compound	symmetry	system	functional	result	lab value
CsCl-type TlCl	-	-	r2SCANh	ΔE_f -1.18 eV/atom	formation enthalpy = -204.1 kJ/mol (298 K)
Cs2UI4Br2	I4/mmm	-	r2SCAN+rVV10	calculated energy band gap 0.63 eV	-
KFe2P2	I4/mmm	-	r²SCAN	density 3.61 g cm⁻³; energy above the convex hull of competing phases -58 meV/atom; cohesive energy 3.89 eV/atom	-
CeTl	Cmcm	-	r²SCAN	volume per atom 32.2 Å³/atom	-
Ba2Cu2PdO5	Cmmm	-	r²SCAN	calculated energy band gap 0.00 eV	-
gamma-Fe2WO6	-	-	r2SCAN+rVV10	ΔE_f -1.99 eV/atom	-
SrCaFe2O4	I-42m	start: r²SCAN	spin-polarised G0W0 from r2SCAN	lowest empty d level relative to the conduction band minimum (G0W0 on top of r²SCAN) 1.15 eV	-
Sr2FeRuO6	I4/m	-	r²SCAN	ΔE_f -2.23 eV/atom	-
layered LiVO2	-	-	r2SCAN+U	maximum local magnetic moment 1.48 μ_B; saturation magnetization 0.00 T	-
CrTiF6	P-1	-	r2SCAN+U	calculated smallest direct band-gap energy E_g,dir 1.52 eV	-
tetragonal La2CoO4	I4/mmm	-	r2SCAN+U	E_AFM − E_FM at the same geometry -142.4 meV per magnetic atom; change in ferromagnetic stabilization energy per 1% increase in volume 3.83 meV per magnetic atom; local moment size ratio m_FM/m_AFM 1.02; excess volume ΔV/V of the FM configuration over the antiparallel configuration 0.41 %; fraction of the energy advantage of antiparallel over parallel spins lost on a 1% increase in volume 2.7 %; stabilisation energy of antiparallel over parallel spin order on the same fixed structure 142 meV per magnetic atom	-
Cs2Al2As2O7	P-3m1	-	HSE	calculated smallest direct band-gap energy E_g,dir 5.55 eV	-
VRh	P4/mmm	-	GGA-PBE	density 9.34 g cm⁻³; energy above the convex hull of competing phases 23 meV/atom; cohesive energy 5.93 eV/atom; DOS at E_F 1.12 per eV per atom	-
Ta4V2N3	C2/m	-	PBEsol, from the elastic constants	polycrystalline P-wave velocity V_P 6.09 km/s; S-wave velocity V_S of the polycrystalline aggregate 3.33 km/s; Debye temperature (T_D) derived from the elastic tensor 478 K	-
KNO3	R3m	-	r2SCAN+rVV10	density 2.36 g cm⁻³; energy above the convex hull of competing phases 7 meV/atom; cohesive energy 3.96 eV/atom	KNO3 (Pnma): cohesive energy = 1804.1 kJ/mol (298 K); KNO3 (niter, aragonite type, Pnma): density = 2.105 g/cm³ (299 K, X-ray)
RhSbSe	P213	-	r2SCAN+rVV10	compression modulus 128 GPa	-